When an O atom (bonded to 2 Ga and 1 Zn; 3.41 Å from the defect) at an O vacancy holding two H (charge 0; as two H on metals; the missing O was bonded to 2 Ga and 1 Zn; nearest metals Ga at 1.8 Å, Zn at 2.0 Å, Zn at 3.0 Å, Zn at 3.1 Å and Ga at 3.2 Å) in a-GaZnO (Ga:Zn = 1:1) is calculated with HSE06 on r2SCAN geometries (remark: such values missed their lab check; a learned potential made the glass; includes a lasting rearrangement of the glass), the electric quadrupole coupling constant C_Q of the O-17 nucleus is 4.18 MHz.

We ran r2SCAN with HSE06 band edges on B on P's site in zinc-blende AlP (F-43m) and found that its max. stable charge state q is 1 e.

We ran PBEsol on r2SCAN+rVV10 geometries on a shorted capacitor of polar (Pca21) ZrO2 (001) between B-ended TiB2(0001) electrodes (8 cation planes thick, AlB2-type TiB2 strained to fit the film, abrupt single-domain model, polarization counted from cubic fluorite) (remark: the same calculation in HSE06 missed its lab check) and found that its Φ$_n$ (P pointing away from the interface) is 1.33 eV, its electron barrier Φ$_e$ at the interface with positive bound polarization charge is 1.96 eV, its Φ$_p$ (P pointing away from the interface) is 2.56 eV and its hole Schottky barrier height with polarization pointing toward the interface is 1.93 eV.

We ran r²SCAN on In interstitial in a-CaMgSi$_2$O$_6$ (charge +1, mean over cells) (remark: a learned potential made the glass) and found that its Bader atomic charge of In at the TS of the hop is 0.82 e, its N↑ − N↓ at the saddle point of migration is 0.0 μ_B, its distance from In to its nearest atom at the transition state of migration is 2.23 angstrom and its E$_{strain}$ of the glass (transition state of migration) is 2.72 eV.

When substitutional Os on the Ag site at the 1/2⟨110⟩ edge dislocation in Ag (Fm$\bar{3}$m, cubic) (Burgers vector 1/2⟨110⟩, line along ⟨112⟩, glide plane (111), one defect per 9.9 Å of line) is calculated with PBEsol, the shortest interatomic distance to Os at the core is 2.76 angstrom, the Löwdin atomic charge of Os at the dislocation core is -0.46 e, the distance from the dislocation core center to the most stable site is 6.4 angstrom and the excess Voronoi cell volume at its preferred segregation site in the solute-free core is -2.1 %.

We ran rev-vdW-DF2 on SiCl$_2$SiCl$_3$ on Si-terminated tetragonal WSi$_2$(112) with 4.8 preadsorbed N atoms per nm² (1.24 nm² cell) (remark: the surface itself rearranges; the layer rearranges into a lower form than its reference) and found that its shortest silicon-silicon bond from adsorbate to surface is 2.36 angstrom, its longest Cl–Si bond in the adsorbed species is 2.08 angstrom and its Si–Si bond length in the adsorbate is 2.36 angstrom.

We ran ωB97M-V/C-PCM//B3LYP-D4 on HF$_2$⁻ attack on an InCl$_2$(H$_2$O)-NHIn(OH)$_2$(H$_2$O) cluster representing InN with In–N bond rupture in aqueous medium (3 further explicit waters, etchant at 1 mol/L, an alternative to the lowest path found, a path on which the metal first binds the new group) (remark: this method missed its lab check; the metal has fewer neighbors than in many solids, so may react far more easily than its film; the metal may hold too few waters; ωB97M-V's barriers on metals are below measured ones; forms with a further bridge, which can be much lower, were left out) and found that its Gibbs free energy of activation ΔG‡ at 25 °C for the greatest climb from the reactants or any previously reached minimum is 78.8 kJ/mol.

We ran r²SCAN on Pd (Fm$\bar{3}$m, cubic) (in tension along [111], other stresses relaxed) (remark: a lower, probably false magnetic state was set aside; past the first instability in r2SCAN) and found that its lateral strain in the [1$\bar{1}$0] direction at 10% elongation is -2.5 %, its lateral strain in the [1$\bar{1}$0] direction at 12.5% elongation is -2.8 %, its lateral strain in the [1$\bar{1}$0] direction at 15% elongation is -3.1 %, its lateral strain in the [1$\bar{1}$0] direction at 17.5% elongation is -3.4 %, its lateral strain in the [1$\bar{1}$0] direction at 18.8% elongation is -3.5 % and its lateral strain in the [1$\bar{1}$0] direction at 20% elongation is -3.6 %.